DFT results

Mg(HCO2)2 (space group P21/c) / HSE06 hybrid DFT / calculated least direct gap: 6.83 eV
SrCaZnO3 (space group Cmcm) / r2SCAN meta-GGA / formation energy: -2.50 eV per atom
Ti2NH (space group P21/m) / DFT (PBEsol) / phonon-limited resistivity at 300 K along the best direction: 15.27 μΩ cm / ratio of the highest to the lowest resistivity by direction: 1.28 / phonon-limited resistivity at 77 K by Ziman's formula: 1.01 μΩ cm / rise of the phonon-limited resistivity with temperature at 300 K: 0.466 % per K / Drude lifetime of the electrons at 300 K: 28.2 fs / plasma energy in PBEsol: 3.12 eV
MoO3·2H2O (space group P21) / r2SCAN+rVV10 / formation energy: -1.46 eV per atom; vs expt.: H2MoO4(H2O) (P21/c): formation enthalpy -331.4 kcal/mol (298 K, yellow form)
cesium hexafluoroplatinate(IV) (space group P-3m1) / r2SCAN meta-GGA / magnetic moment: 0.00 μB per atom
Ag3P2Te (space group P21/c) / r2SCAN meta-GGA / density: 6.43 g/cm³ / energy above competing phases: 32 meV/atom / cohesive energy: 2.99 eV/atom
ZrICl4 (space group C2/c) / HSE06 hybrid DFT / calculated band gap: 0.23 eV
RbKI2O4F4 (space group P21) / r2SCAN+rVV10 / calculated band gap: 3.99 eV
Rb2Li2ZrTe4 (space group Ibam) / HSE06 hybrid DFT / calculated least direct gap: 2.55 eV
Sc2TcBe (space group Fm-3m) / isotropic Eliashberg theory in r2SCAN / superconducting temperature by isotropic Eliashberg theory in r2SCAN: 3.6 K
Cs2KAl3F12 (space group R-3m) / r2SCAN, of the electrons alone, at long wavelengths / refractive index: 1.427 / birefringence: 0.000
SnP2S6 (space group Fdd2) / r2SCAN+rVV10 / formation energy: -0.34 eV per atom